| Formula | Space group | Case | Theory | Remark | Result |
|---|---|---|---|---|---|
| wurtzite GaN | P63mc | Fe on Ga's site next to O on N's site, in its lowest form at each charge | HSE06 hybrid DFT | not checked against measurements | CTL (+1/0) referenced to the valence band edge, cell volume changed hydrostatically by -1.5% 1.940 eV; CTL (+1/0) referenced to the valence band edge, cell volume changed hydrostatically by +1.5% 1.892 eV; CTL (+1/0) referenced to the valence band edge, -2% in-plane biaxial strain on (001) 1.883 eV; CTL (+1/0) referenced to the valence band edge, +2% in-plane biaxial strain on (001) 1.782 eV; defect level E(+1/0) − Ev in the most stable orientation, uniaxially stressed along [100] to -1% strain 1.882 eV; defect level E(+1/0) − Ev in the most stable orientation, uniaxially stressed along [100] to +1% strain 1.882 eV |
| diamond cubic silicon | #227 | (Va_Si–Al_Si) defect complex, most stable configuration of each charge state | HSE06 hybrid DFT | the spin is unsure; it may have changed its form | CTL (0/-1) referenced to the valence band edge, cell volume changed hydrostatically by -1.5% 0.387 eV; CTL (0/-1) referenced to the valence band edge, cell volume changed hydrostatically by +1.5% 0.455 eV; thermodynamic transition level 0/-1 above the valence band edge for +2% biaxial strain on (001), in the most stable defect orientation 0.375 eV; defect level E(0/-1) − Ev in the most stable orientation, uniaxially stressed along [110] to -1% strain 0.315 eV |
| sapphire (alumina) | - | (Y_Al–La_Al) defect complex, most stable configuration of each charge state | HSE06 hybrid DFT | the supercell may bias an open shell's anisotropy; not checked against measurements | CTL (+1/0) referenced to the valence band edge, cell volume changed hydrostatically by -1.5% 0.985 eV; CTL (+1/0) referenced to the valence band edge, cell volume changed hydrostatically by +1.5% 0.956 eV; CTL (+1/0) referenced to the valence band edge, -2% in-plane biaxial strain on (001) 0.984 eV; CTL (+1/0) referenced to the valence band edge, +2% in-plane biaxial strain on (001) 0.751 eV; defect level E(+1/0) − Ev in the most stable orientation, uniaxially stressed along [100] to -1% strain 0.977 eV; defect level E(+1/0) − Ev in the most stable orientation, uniaxially stressed along [100] to +1% strain 0.955 eV |